Relaxed structures from a DFT study of Ti(N(CH3)2)2Cl2 adsorbed on Si-terminated C54-TiSi2(111) precovered with 7.3 CH3 per nm²

They can include metastable forms and reference structures, such as a clean host or a free molecule. Learned potentials proposed many of the starting structures, and made any amorphous part.

A slab (C14Cl2H42N2Si48Ti25), relaxed in rev-vdW-DF2 with the first 30 atoms held:
133
Lattice="11.8869 0 0 -3.2621 11.4608 0 0 0 30" pbc="T T F"
Si 0.07 2.651 6
Si 6.014 2.651 6
Si 2.945 6.471 6
Si 8.889 6.471 6
Si -0.123 10.292 6
Si 5.82 10.292 6
Si 3.042 1.896 6.934
Si 8.986 1.896 6.934
Si -0.026 5.716 6.934
Si 5.917 5.716 6.934
Si 2.849 9.536 6.934
Si 8.792 9.536 6.934
Ti 5.072 0.384 7.256
Ti 11.016 0.384 7.256
Ti 2.004 4.204 7.256
Ti 7.947 4.204 7.256
Ti -1.065 8.024 7.256
Ti 4.879 8.024 7.256
Ti -0.968 3.448 8.19
Ti 4.975 3.448 8.19
Ti 1.907 7.269 8.19
Ti 7.85 7.269 8.19
Ti -1.162 11.089 8.19
Ti 4.782 11.089 8.19
Si 1.062 1.936 8.512
Si 7.005 1.936 8.512
Si 3.937 5.757 8.512
Si 9.88 5.757 8.512
Si 0.868 9.577 8.512
Si 6.812 9.577 8.512
Si 4.024 1.198 9.418
Si 3.817 8.819 9.431
Si 9.965 1.174 9.464
Si 0.93 5.021 9.453
Si 6.848 5.043 9.463
Si -2.167 8.869 9.499
Si 2.942 3.443 9.7
Si 8.864 3.422 9.674
Si -0.15 7.258 9.729
Si 2.732 11.069 9.668
Si 5.808 7.281 9.76
Si -3.156 11.106 9.862
Si 5.857 2.697 10.537
Si 8.746 6.519 10.502
Si -0.202 10.296 10.579
Si 5.74 10.348 10.603
Si 2.846 6.491 10.687
Si -0.032 2.697 10.818
Ti -1.128 5.016 11.044
Ti 1.824 8.781 10.983
Ti 2.073 1.203 11.078
Ti 7.885 1.174 11.072
Ti 4.913 4.996 11.24
Ti 7.727 8.774 11.299
Ti 5.011 0.401 11.841
Ti 1.898 4.239 11.832
Ti 7.826 4.255 11.795
Ti 4.728 7.992 11.927
Ti -1.208 8.144 11.882
Ti 10.824 0.34 12.001
Si 3.756 10.339 12.078
Si 3.922 2.687 12.2
Si 9.794 2.697 12.205
Si 0.822 6.529 12.204
Si 6.68 6.412 12.844
Si 9.203 6.221 12.942
Si -0.519 10.61 12.858
Si 6.241 2.508 13.003
Si 6.02 9.98 13.148
Si 1.087 0.773 13.345
Si 3.278 5.814 13.404
Si 9.031 9.855 13.356
H 1.913 11.126 13.836
H 4.037 8.384 13.868
C 10.169 2.044 13.982
H 10.503 0.969 14.068
H 2.317 8.08 14.125
C 3.3 7.595 14.17
C 0.869 10.861 14.166
H 9.206 2.061 14.515
H 10.901 2.651 14.528
H -1.191 5.398 14.727
H 1.009 9.895 14.676
C 9.662 5.779 14.765
C 6.518 6.492 14.78
H 3.825 0.159 14.902
C 6.493 2.484 14.92
H 3.393 3.745 14.893
C 1.278 1.505 15.1
H 1.161 2.599 15.061
C 3.425 4.832 15.054
H 5.605 7.006 15.102
C 5.788 10.195 15.056
H 6.92 1.507 15.204
H 9.005 4.987 15.159
H 6.494 5.465 15.177
H 7.372 7.005 15.237
H 3.548 7.419 15.231
C 9.022 9.413 15.222
H 4.847 10.752 15.192
H 7.176 3.274 15.269
H 5.526 2.607 15.431
H 2.283 1.301 15.5
H 9.64 6.636 15.453
H 8.202 8.733 15.484
H -1.915 8.922 15.483
H 6.598 10.768 15.528
H 4.347 5.08 15.601
H 5.698 9.226 15.572
H 2.563 5.125 15.679
H 0.535 1.105 15.806
H 8.929 10.312 15.851
Cl 0.541 7.596 16.464
H 3.004 9.573 16.508
H 2.326 11.216 16.658
C 2.847 10.41 17.208
H 3.841 10.788 17.514
H 5.101 7.025 17.723
H 3.448 5.168 17.965
Ti 1.569 8.186 18.398
H 4.676 8.636 18.376
N 2.074 9.985 18.365
N 3.154 7.189 18.535
C 4.556 7.556 18.528
H 1.856 5.522 18.681
C 2.929 5.764 18.738
H 4.486 0.404 18.817
C 1.795 11.054 19.307
H 5.038 7.287 19.487
H 5.998 0.03 19.69
H 3.292 5.447 19.734
Cl 0.286 7.787 20.187
H 1.213 10.677 20.155

A slab (C14Cl2H42N2Si48Ti25), relaxed in rev-vdW-DF2 with the first 30 atoms held:
133
Lattice="11.8869 0 0 -3.2621 11.4608 0 0 0 30" pbc="T T F"
Si 0.07 2.651 6
Si 6.014 2.651 6
Si 2.945 6.471 6
Si 8.889 6.471 6
Si -0.123 10.292 6
Si 5.82 10.292 6
Si 3.042 1.896 6.934
Si 8.986 1.896 6.934
Si -0.026 5.716 6.934
Si 5.917 5.716 6.934
Si 2.849 9.536 6.934
Si 8.792 9.536 6.934
Ti 5.072 0.384 7.256
Ti 11.016 0.384 7.256
Ti 2.004 4.204 7.256
Ti 7.947 4.204 7.256
Ti -1.065 8.024 7.256
Ti 4.879 8.024 7.256
Ti -0.968 3.448 8.19
Ti 4.975 3.448 8.19
Ti 1.907 7.269 8.19
Ti 7.85 7.269 8.19
Ti -1.162 11.089 8.19
Ti 4.782 11.089 8.19
Si 1.062 1.936 8.512
Si 7.005 1.936 8.512
Si 3.937 5.757 8.512
Si 9.88 5.757 8.512
Si 0.868 9.577 8.512
Si 6.812 9.577 8.512
Si 0.893 5.001 9.442
Si 6.855 5.038 9.435
Si 4.001 1.199 9.458
Si 9.94 1.2 9.467
Si -2.109 8.841 9.464
Si 3.822 8.835 9.481
Si 2.92 3.447 9.704
Si 8.846 3.456 9.733
Si -0.136 7.263 9.745
Si 5.796 7.287 9.742
Si 2.72 11.077 9.708
Si 8.679 11.057 9.72
Si 2.733 6.406 10.402
Si -0.05 2.698 10.534
Si 8.785 6.484 10.51
Si 5.912 2.743 10.566
Si -0.22 10.364 10.667
Si 5.754 10.371 10.725
Ti 1.959 1.217 11.069
Ti 7.9 1.204 11.065
Ti -1.03 4.993 11.123
Ti 4.87 5.022 11.068
Ti 1.783 8.73 11.137
Ti 7.758 8.768 11.128
Ti 4.905 0.376 11.916
Ti 10.924 0.386 11.901
Ti 1.879 4.191 11.883
Ti -1.107 8.092 11.893
Ti 7.809 4.168 11.959
Ti 4.906 8.141 12.014
Si 3.66 10.382 12.048
Si 6.752 6.48 12.214
Si -2.212 10.342 12.152
Si 3.957 2.775 12.329
Si 9.823 2.687 12.362
Si 2.969 6.556 12.639
Si 9.092 6.432 12.821
Si 0.568 6.31 12.859
Si 0.332 2.452 13.041
Si 6.315 2.308 13.092
Si 0.498 9.62 13.396
Si 6.832 9.443 13.647
H 2.562 0.466 13.784
H 4.333 0.719 13.902
H 10.579 0.603 13.967
C 3.344 3.51 14.041
H 2.401 4.114 14.032
H 4.339 8.164 13.987
C 0.241 11.428 14.041
H 8.84 0.185 14.081
C 9.219 3.398 14.096
H 8.277 3.997 14.149
C 6.592 11.262 14.251
H 10.007 4.041 14.511
H 4.117 4.172 14.454
C 5.178 8.75 14.452
H 3.141 2.681 14.736
H 9.044 2.537 14.758
C 0.282 6.194 14.773
H 2.107 8.171 14.807
H 9.066 9.214 14.835
H -0.3 5.273 14.934
C 1.554 9.109 14.931
H 4.668 9.595 14.938
C 6.378 1.919 14.994
C 0.403 2.298 14.98
H 8.1 7.728 15.009
C 8.048 8.826 14.99
H 2.275 9.918 15.136
H 0.273 11.293 15.137
H 6.764 0.9 15.159
H -0.304 7.036 15.169
H 5.545 8.053 15.22
H 1.043 1.442 15.252
H 1.221 6.109 15.342
H 6.764 11.195 15.34
H 5.369 1.977 15.43
H -0.595 2.117 15.404
H 0.82 3.201 15.449
H 7.012 2.635 15.536
Cl 6.158 5.472 15.513
H 0.899 9.011 15.815
H 7.674 9.173 15.97
H 9.829 5.104 16.544
H 8.787 6.505 16.891
C 9.28 5.63 17.345
Ti 6.515 5.213 17.725
H 4.843 8.318 17.741
H 9.424 2.965 17.773
H 4.235 6.646 17.814
N 8.308 4.746 17.976
H 10.016 5.999 18.084
C 4.86 7.387 18.338
C 8.89 3.547 18.549
N 6.222 6.897 18.503
Cl 5.128 3.683 18.602
H 7.177 8.783 18.584
H 8.109 2.913 18.989
C 7.101 7.84 19.161
H 9.622 3.804 19.338
H 8.108 7.418 19.272
H 4.39 7.589 19.318
H 6.721 8.095 20.168

A slab (C14Cl2H42N2Si48Ti25), relaxed in rev-vdW-DF2 with the first 30 atoms held:
133
Lattice="11.8869 0 0 -3.2621 11.4608 0 0 0 30" pbc="T T F"
Si 0.07 2.651 6
Si 6.014 2.651 6
Si 2.945 6.471 6
Si 8.889 6.471 6
Si -0.123 10.292 6
Si 5.82 10.292 6
Si 3.042 1.896 6.934
Si 8.986 1.896 6.934
Si -0.026 5.716 6.934
Si 5.917 5.716 6.934
Si 2.849 9.536 6.934
Si 8.792 9.536 6.934
Ti 5.072 0.384 7.256
Ti 11.016 0.384 7.256
Ti 2.004 4.204 7.256
Ti 7.947 4.204 7.256
Ti -1.065 8.024 7.256
Ti 4.879 8.024 7.256
Ti -0.968 3.448 8.19
Ti 4.975 3.448 8.19
Ti 1.907 7.269 8.19
Ti 7.85 7.269 8.19
Ti -1.162 11.089 8.19
Ti 4.782 11.089 8.19
Si 1.062 1.936 8.512
Si 7.005 1.936 8.512
Si 3.937 5.757 8.512
Si 9.88 5.757 8.512
Si 0.868 9.577 8.512
Si 6.812 9.577 8.512
Si 0.886 5.028 9.448
Si 3.783 8.841 9.445
Si 4 1.221 9.465
Si 9.917 1.224 9.462
Si 6.858 5.032 9.458
Si -2.116 8.84 9.485
Si 2.912 3.457 9.719
Si 8.856 3.462 9.732
Si 5.771 7.276 9.748
Si 2.73 11.086 9.728
Si 8.67 11.071 9.682
Si -0.123 7.297 9.797
Si 2.788 6.434 10.445
Si 8.782 6.502 10.448
Si -0.063 2.724 10.53
Si 5.932 2.704 10.549
Si 5.68 10.336 10.547
Si -0.199 10.381 10.699
Ti 1.949 1.216 11.055
Ti -1.058 5.011 11.138
Ti 4.903 4.983 11.109
Ti 7.941 1.188 11.188
Ti 1.815 8.762 11.177
Ti 7.703 8.782 11.188
Ti 10.905 0.443 11.804
Ti 4.943 0.383 11.937
Ti 1.841 4.205 11.891
Ti 7.829 4.216 11.91
Ti 4.792 8.096 11.943
Ti -1.042 8.162 11.997
Si -2.299 10.4 12.023
Si 3.732 10.376 12.21
Si 3.85 2.716 12.337
Si 9.814 2.696 12.484
Si 6.587 6.449 12.591
Si 2.891 6.549 12.7
Si 8.966 6.529 12.73
Si 0.335 2.386 13.015
Si 6.256 2.486 13.046
Si 0.494 6.239 12.957
Si 6.034 10.223 13.03
Si 0.865 9.522 13.675
H 2.969 0.357 14.017
H 4.746 0.647 14.007
C 3.273 3.488 14.043
H -1.583 8.257 14.034
H 2.327 4.087 14.051
C 9.288 3.441 14.212
H 8.393 4.107 14.203
C 0.681 11.363 14.234
C 5.901 7.009 14.321
H 5.059 7.738 14.301
H 4.045 4.157 14.446
C -0.853 8.993 14.461
H 10.111 4.044 14.62
H -1.441 9.885 14.722
H 3.086 2.667 14.752
C 0.404 1.98 14.906
H 9.044 2.615 14.897
C 0.28 5.995 14.865
H 5.508 6.126 14.85
H 6.708 7.479 14.903
H 2.521 7.994 14.95
C 6.247 10.464 14.935
C 6.283 2.381 14.984
C 2.13 9.017 15.026
H 2.99 9.704 14.966
H 1.287 1.361 15.128
H -0.789 6.067 15.125
H 9.286 0.047 15.202
H 11.395 1.413 15.2
H 0.641 4.998 15.159
H 7.285 10.242 15.228
H 6.971 1.571 15.28
H 0.783 11.287 15.33
H 5.295 2.161 15.411
H 6.642 3.324 15.423
H -0.545 8.495 15.394
H 0.466 2.89 15.526
H 0.834 6.73 15.464
H 5.569 9.802 15.496
H 1.663 9.145 16.018
Cl 3.423 5.529 17.103
H -0.771 5.16 17.533
Cl 3.311 1.776 17.612
H 10.961 2.663 17.657
H 0.65 5.963 18.25
Ti 2.554 3.8 18.257
N 0.685 3.852 18.339
H 0.411 1.762 18.423
C -0.04 5.115 18.361
C -0.177 2.688 18.47
H 5.032 3.899 19.287
H -0.591 5.231 19.313
H -0.721 2.713 19.434
N 3.062 4.027 20.05
C 4.504 4.034 20.244
H 4.841 4.995 20.677
H 4.817 3.215 20.917
H 1.234 4.185 21.066
C 2.312 4.195 21.274
H 2.566 5.153 21.768
H 2.537 3.384 21.992

A slab (C14Cl2H42N2Si48Ti25), relaxed in rev-vdW-DF2 with the first 30 atoms held:
133
Lattice="11.8869 0 0 -3.2621 11.4608 0 0 0 30" pbc="T T F"
Si 0.07 2.651 6
Si 6.014 2.651 6
Si 2.945 6.471 6
Si 8.889 6.471 6
Si -0.123 10.292 6
Si 5.82 10.292 6
Si 3.042 1.896 6.934
Si 8.986 1.896 6.934
Si -0.026 5.716 6.934
Si 5.917 5.716 6.934
Si 2.849 9.536 6.934
Si 8.792 9.536 6.934
Ti 5.072 0.384 7.256
Ti 11.016 0.384 7.256
Ti 2.004 4.204 7.256
Ti 7.947 4.204 7.256
Ti -1.065 8.024 7.256
Ti 4.879 8.024 7.256
Ti -0.968 3.448 8.19
Ti 4.975 3.448 8.19
Ti 1.907 7.269 8.19
Ti 7.85 7.269 8.19
Ti -1.162 11.089 8.19
Ti 4.782 11.089 8.19
Si 1.062 1.936 8.512
Si 7.005 1.936 8.512
Si 3.937 5.757 8.512
Si 9.88 5.757 8.512
Si 0.868 9.577 8.512
Si 6.812 9.577 8.512
Si 4.006 1.22 9.417
Si 3.831 8.829 9.414
Si 9.955 1.198 9.48
Si 0.884 5.026 9.454
Si 6.848 5.009 9.484
Si -2.139 8.851 9.515
Si 2.916 3.472 9.719
Si -0.144 7.277 9.732
Si 2.712 11.075 9.659
Si 8.875 3.444 9.757
Si 5.813 7.267 9.77
Si -3.143 11.073 9.812
Si 8.738 6.458 10.456
Si 5.86 2.703 10.556
Si 2.881 6.52 10.639
Si -0.2 10.312 10.61
Si 5.686 10.338 10.559
Si -0.092 2.65 10.685
Ti 1.842 8.818 10.924
Ti 2.037 1.222 11.056
Ti 7.856 1.161 11.104
Ti -0.996 5.03 11.225
Ti 7.684 8.771 11.246
Ti 4.927 5.013 11.269
Ti 4.953 0.419 11.833
Ti 10.82 0.331 11.877
Ti 1.771 4.245 11.912
Ti 7.804 4.202 11.925
Ti 4.722 8.027 11.916
Ti -1.122 8.187 11.915
Si 3.862 2.715 12.149
Si 3.681 10.348 12.067
Si 0.983 6.718 12.151
Si 9.691 2.565 12.368
Si 8.968 6.534 12.72
Si 6.572 6.401 12.95
Si -0.652 10.755 12.86
Si 6.085 2.562 13.079
Si 5.954 10.073 13.058
C 0.08 4.294 13.3
Si 3.268 5.973 13.297
Si 8.984 9.883 13.296
Si 0.868 0.874 13.355
H -0.904 4.82 13.368
H -0.095 3.237 13.569
H 4.064 8.504 13.878
H 1.772 11.183 13.878
C 9.087 3.25 14.098
H 8.257 4.01 14.08
H 0.635 4.784 14.119
C 0.726 10.911 14.191
C 3.474 7.636 14.261
H 2.476 8.044 14.47
H 2.737 3.841 14.639
H 8.693 2.398 14.669
H 9.899 3.73 14.662
H 0.846 9.92 14.655
C 3.128 4.846 14.862
C 6.528 6.438 14.895
C 5.762 10.486 14.937
H 3.684 0.187 14.951
C 6.047 2.412 15.01
C 8.866 9.402 15.146
H 4.704 10.756 15.091
C 1.143 1.404 15.179
H 3.971 7.357 15.204
H 6.387 11.341 15.235
H 6.595 1.51 15.328
H 2.12 1.894 15.311
H 5 2.309 15.336
H 4.115 4.708 15.331
H 5.821 5.684 15.269
H 7.517 6.194 15.311
Cl -0.129 7.243 15.28
H 6.225 7.416 15.296
H 8.394 8.42 15.286
H 0.359 2.11 15.492
H 6.492 3.283 15.514
H 2.452 5.341 15.58
H -2 9.335 15.552
H 6.004 9.624 15.578
H 8.311 10.148 15.732
H 1.1 0.527 15.843
H 2.359 8.378 16.95
H 1.989 10.118 16.853
H 1.093 4.056 17.19
H -0.558 4.724 17.248
Ti -0.142 7.364 17.543
C 1.988 9.24 17.527
C 0.383 4.63 17.815
N 0.653 8.983 18.05
N 0.924 5.941 18.149
H 0.012 10.996 18.121
H 2.958 5.369 18.251
Cl 9.661 7.175 18.35
H 2.703 9.434 18.348
H 0.166 4.046 18.729
C 0.078 10.103 18.773
C 2.187 5.885 18.855
H 2.545 6.896 19.09
H -0.929 9.854 19.128
H 0.704 10.369 19.645
H 2.08 5.329 19.806

A slab (C14Cl2H42N2Si48Ti25), relaxed in rev-vdW-DF2 with the first 30 atoms held:
133
Lattice="11.8869 0 0 -3.2621 11.4608 0 0 0 30" pbc="T T F"
Si 0.07 2.651 6
Si 6.014 2.651 6
Si 2.945 6.471 6
Si 8.889 6.471 6
Si -0.123 10.292 6
Si 5.82 10.292 6
Si 3.042 1.896 6.934
Si 8.986 1.896 6.934
Si -0.026 5.716 6.934
Si 5.917 5.716 6.934
Si 2.849 9.536 6.934
Si 8.792 9.536 6.934
Ti 5.072 0.384 7.256
Ti 11.016 0.384 7.256
Ti 2.004 4.204 7.256
Ti 7.947 4.204 7.256
Ti -1.065 8.024 7.256
Ti 4.879 8.024 7.256
Ti -0.968 3.448 8.19
Ti 4.975 3.448 8.19
Ti 1.907 7.269 8.19
Ti 7.85 7.269 8.19
Ti -1.162 11.089 8.19
Ti 4.782 11.089 8.19
Si 1.062 1.936 8.512
Si 7.005 1.936 8.512
Si 3.937 5.757 8.512
Si 9.88 5.757 8.512
Si 0.868 9.577 8.512
Si 6.812 9.577 8.512
Si 9.931 1.206 9.441
Si 3.969 1.217 9.487
Si 0.921 5.016 9.456
Si 6.861 5.009 9.503
Si -2.157 8.858 9.456
Si 3.784 8.855 9.473
Si 8.883 3.435 9.715
Si -0.152 7.269 9.697
Si 8.683 11.109 9.711
Si 2.95 3.453 9.791
Si 5.817 7.245 9.759
Si 2.722 11.086 9.751
Si 5.926 2.66 10.479
Si 8.777 6.533 10.482
Si 5.707 10.318 10.529
Si 2.826 6.519 10.561
Si -0.238 10.344 10.567
Si -0.005 2.702 10.671
Ti -1.119 5.004 11.047
Ti 7.97 1.142 11.107
Ti 1.801 8.823 11.173
Ti 7.707 8.803 11.175
Ti 2.078 1.201 11.285
Ti 4.851 4.953 11.275
Ti 4.959 0.435 11.937
Ti 10.856 0.378 11.857
Ti 1.844 4.236 11.919
Ti 7.931 4.252 11.898
Ti -1.163 8.092 11.881
Ti 4.76 8.06 11.858
Si 0.824 6.556 12.113
Si 9.919 2.669 12.193
Si -2.247 10.36 12.158
Si 3.661 10.341 12.463
Si 6.043 2.721 12.778
Si 9.061 6.33 12.797
Si 6.569 6.413 12.801
Si 3.672 2.643 12.976
Si 3.114 6.337 13.044
Si 6.068 10.087 13.041
Si 0.002 10.219 13.087
Si 0.383 2.056 13.369
H 1.259 4.565 13.914
H -1.243 7.997 14.049
H 5.419 0.306 14.125
H 7.993 3.905 14.074
H -0.494 4.363 14.13
C 0.46 3.822 14.176
C 3.035 11.071 14.164
C 7.15 3.189 14.275
C 9.809 7.281 14.279
H 7.105 0.18 14.644
H 7.636 2.289 14.676
C 6.403 6.455 14.743
H 9.04 7.867 14.802
H 2.728 10.239 14.815
H -2.998 11.414 14.802
C 3.662 2.767 14.92
C 3.023 6.671 14.944
C 0.486 1.014 14.984
H 5.624 5.736 15.037
H -1.626 6.545 14.961
C 0.017 10.12 15.02
C 6.213 10.116 14.971
H 6.543 3.672 15.053
H 6.098 7.442 15.115
H 0.68 3.608 15.237
H 4.301 3.603 15.244
H 1.982 6.937 15.185
H 2.655 2.953 15.314
H 7.336 6.168 15.251
H 3.681 7.495 15.257
H 0.647 9.278 15.346
H 7.155 9.626 15.263
H 6.242 11.155 15.337
H 1.489 1.078 15.435
H 4.047 1.845 15.386
H -1.006 9.938 15.384
H 3.291 5.768 15.515
H 5.374 9.594 15.458
H 0.394 11.041 15.487
H -0.255 1.415 15.696
Cl 9.692 3.825 16.679
Cl -0.088 6.869 17.373
H 2.821 3.564 17.623
H 1.156 1.697 17.851
Ti -0.679 4.808 18.042
H 2.325 5.211 18.108
N 0.832 3.739 18.32
C 2.228 4.146 18.352
H -0.442 2.066 18.548
C 0.628 2.323 18.592
H 8.966 6.119 18.715
H 2.661 3.971 19.355
H 1.006 2.059 19.598
N 10.41 4.955 19.736
C 9.189 5.746 19.728
H 8.322 5.142 20.055
H 9.28 6.624 20.394
H -0.197 3.862 20.988
C -1.127 4.441 21.041
H 9.96 3.787 21.44
H -0.983 5.265 21.765

A slab (C14Cl2H42N2Si48Ti25), relaxed in rev-vdW-DF2 with the first 30 atoms held:
133
Lattice="11.8869 0 0 -3.2621 11.4608 0 0 0 30" pbc="T T F"
Si 0.07 2.651 6
Si 6.014 2.651 6
Si 2.945 6.471 6
Si 8.889 6.471 6
Si -0.123 10.292 6
Si 5.82 10.292 6
Si 3.042 1.896 6.934
Si 8.986 1.896 6.934
Si -0.026 5.716 6.934
Si 5.917 5.716 6.934
Si 2.849 9.536 6.934
Si 8.792 9.536 6.934
Ti 5.072 0.384 7.256
Ti 11.016 0.384 7.256
Ti 2.004 4.204 7.256
Ti 7.947 4.204 7.256
Ti -1.065 8.024 7.256
Ti 4.879 8.024 7.256
Ti -0.968 3.448 8.19
Ti 4.975 3.448 8.19
Ti 1.907 7.269 8.19
Ti 7.85 7.269 8.19
Ti -1.162 11.089 8.19
Ti 4.782 11.089 8.19
Si 1.062 1.936 8.512
Si 7.005 1.936 8.512
Si 3.937 5.757 8.512
Si 9.88 5.757 8.512
Si 0.868 9.577 8.512
Si 6.812 9.577 8.512
Si 3.989 1.215 9.432
Si 0.917 5.025 9.445
Si -2.161 8.854 9.444
Si 3.789 8.859 9.439
Si 9.967 1.205 9.474
Si 6.868 5.026 9.47
Si 2.939 3.446 9.739
Si 8.873 3.43 9.701
Si -0.133 7.272 9.692
Si 5.789 7.275 9.735
Si 2.722 11.107 9.718
Si 8.71 11.114 9.749
Si 8.749 6.524 10.533
Si 5.747 10.332 10.539
Si 5.933 2.732 10.648
Si 2.821 6.506 10.55
Si -0.245 10.318 10.596
Si 0.026 2.743 10.712
Ti 7.931 1.133 11.12
Ti 2.047 1.165 11.124
Ti -1.12 5.028 11.072
Ti 4.84 5.012 11.111
Ti 1.827 8.788 11.124
Ti 7.792 8.853 11.191
Ti -1.215 7.999 11.836
Ti 1.921 4.198 11.946
Ti 7.851 4.231 11.874
Ti 4.805 8.019 11.947
Ti 4.922 0.301 11.966
Ti 11.043 0.447 11.997
Si 9.831 2.728 12.019
Si 3.766 10.302 12.101
Si 4.056 2.724 12.227
Si 0.843 6.537 12.154
Si -2.059 10.334 12.314
Si 6.803 6.513 12.374
Si 9.216 6.218 13.043
Si 5.995 10.236 13.043
Si 3.078 6.41 13.075
Si 0.24 9.836 13.12
Si 6.349 2.088 13.181
Si 1.094 1.785 13.639
H 0.411 4.332 13.69
H 10.43 0.689 13.909
H 7.395 4.432 13.959
C 6.127 7.129 14.099
H 5.208 7.768 14.1
C 1.087 3.622 14.213
H 2.094 11.361 14.246
C 6.917 3.5 14.344
H 2.115 4.039 14.26
C 11.267 1.254 14.402
C 5.979 0.772 14.548
H 6.905 7.721 14.598
H 5.862 6.254 14.712
H 3.276 1.303 14.831
H 10.768 2.154 14.792
H 6.919 0.347 14.928
H 6.03 3.852 14.894
C 9.465 5.995 14.945
H 1.712 8.963 14.927
C 0.656 9.279 14.917
C 2.216 1.083 15.01
C 3.066 6.329 15.012
C 5.943 10.263 14.986
H 7.635 3.057 15.054
H 9.796 4.963 15.148
H -1.162 11.453 15.082
H 11.539 0.604 15.249
H 0.046 8.417 15.224
H 0.738 3.639 15.257
H -1.646 6.679 15.319
H 5.433 1.271 15.366
H 3.668 5.478 15.37
H 2.034 6.196 15.368
H 5.149 9.6 15.363
H 6.907 9.941 15.407
H 5.744 11.283 15.351
H 8.537 6.173 15.512
H 3.469 7.249 15.463
H 0.532 10.088 15.652
H 9.121 8.905 15.851
H 1.916 1.532 15.974
H 7.057 7.711 16.891
C -2.511 9.169 16.897
H -1.418 9.272 16.957
H 8.925 10.155 17.123
Cl 0.148 6.696 17.725
N 8.901 8.161 17.832
C 7.455 8.022 17.875
H 6.978 8.985 18.138
H 7.163 7.27 18.62
Ti -1.734 7.223 18.858
H -2.389 10.15 19.709
Cl 9.222 5.432 19.842
N -1.24 8.458 20.181
H -0.757 10.511 20.348
C -1.627 9.83 20.43
H 0.011 6.907 20.893
C -0.244 7.954 21.116
H 0.689 8.545 21.057
H -2.041 9.943 21.449
H -0.622 7.994 22.154

A slab (C10H30Si48Ti24), relaxed in rev-vdW-DF2 with the first 30 atoms held:
112
Lattice="11.8869 0 0 -3.2621 11.4608 0 0 0 30" pbc="T T F"
Si 0.07 2.651 6
Si 6.014 2.651 6
Si 2.945 6.471 6
Si 8.889 6.471 6
Si -0.123 10.292 6
Si 5.82 10.292 6
Si 3.042 1.896 6.934
Si 8.986 1.896 6.934
Si -0.026 5.716 6.934
Si 5.917 5.716 6.934
Si 2.849 9.536 6.934
Si 8.792 9.536 6.934
Ti 5.072 0.384 7.256
Ti 11.016 0.384 7.256
Ti 2.004 4.204 7.256
Ti 7.947 4.204 7.256
Ti -1.065 8.024 7.256
Ti 4.879 8.024 7.256
Ti -0.968 3.448 8.19
Ti 4.975 3.448 8.19
Ti 1.907 7.269 8.19
Ti 7.85 7.269 8.19
Ti -1.162 11.089 8.19
Ti 4.782 11.089 8.19
Si 1.062 1.936 8.512
Si 7.005 1.936 8.512
Si 3.937 5.757 8.512
Si 9.88 5.757 8.512
Si 0.868 9.577 8.512
Si 6.812 9.577 8.512
Si 3.993 1.214 9.433
Si -2.161 8.858 9.443
Si 3.787 8.86 9.438
Si 9.966 1.207 9.476
Si 0.918 5.02 9.454
Si 6.866 5.025 9.472
Si 2.942 3.442 9.728
Si 8.88 3.428 9.713
Si -0.131 7.27 9.688
Si 5.787 7.274 9.739
Si 2.724 11.109 9.722
Si 8.707 11.114 9.747
Si 2.821 6.507 10.55
Si 8.75 6.518 10.526
Si 5.748 10.33 10.544
Si -0.237 10.326 10.592
Si 0.007 2.739 10.717
Si 5.937 2.736 10.653
Ti 7.929 1.129 11.12
Ti 2.047 1.178 11.118
Ti -1.125 5.028 11.09
Ti 4.837 5.007 11.108
Ti 1.827 8.787 11.127
Ti 7.795 8.848 11.196
Ti -1.205 8.008 11.821
Ti 1.919 4.195 11.916
Ti 7.863 4.237 11.878
Ti 4.92 0.294 11.979
Ti 11.049 0.442 12.005
Ti 4.791 8.011 11.953
Si 9.825 2.706 12.063
Si 0.842 6.533 12.14
Si 3.774 10.302 12.108
Si 4.041 2.729 12.231
Si -2.041 10.342 12.298
Si 6.773 6.504 12.385
Si 9.178 6.26 13.022
Si 3.08 6.372 13.075
Si 0.234 9.819 13.13
Si 6.005 10.218 13.053
Si 6.335 2.078 13.187
Si 1.107 1.886 13.618
H 10.504 0.678 13.941
H 1.33 4.581 13.907
H 7.397 4.405 13.968
H -0.319 3.963 14.09
C 6.098 7.101 14.117
H 5.193 7.759 14.114
C 0.737 3.689 14.216
H 2.066 11.336 14.223
C 11.44 1.045 14.441
C 6.915 3.477 14.357
C 5.948 0.748 14.539
H 6.876 7.665 14.646
H 5.806 6.219 14.706
H 2.795 0.403 14.813
H 6.884 0.321 14.926
H 3.204 2.128 14.948
H 6.032 3.835 14.911
C 9.4 6.307 14.942
H 11.814 0.199 15.035
C 2.375 1.403 14.961
C 3.045 6.252 15.012
C 0.526 9.254 14.952
C 5.955 10.233 14.995
H 11.027 1.804 15.126
H 7.632 3.026 15.061
H 1.58 8.949 15.057
H -1.483 5.915 15.176
H -0.11 8.39 15.195
H 0.967 3.632 15.294
H 3.541 5.326 15.348
H 9.342 7.34 15.317
H 5.383 1.234 15.351
H 1.998 6.222 15.352
H 5.135 9.598 15.36
H 6.903 9.87 15.422
H 5.793 11.256 15.366
H 8.653 5.695 15.473
H 3.539 7.108 15.493
H 0.322 10.055 15.68
H 1.888 1.446 15.951
